Simulation summary

In$_{2}$PtSc (#139), (100) surface, 6.7 Å thin film by r2SCAN+SOC → work function 4.13 eV
c-S$_{2}$Ti by r2SCAN → length of lattice vector a 9.813 Å